DFT results

formula	space group	experiment	theory	bulk modulus B0 [GPa]
Ni2Si	Pnma	bulk modulus = 147 GPa (Pbnm, third-order Birch-Murnaghan fit to 75 GPa, X-ray diffraction)	DFT-r2SCAN	219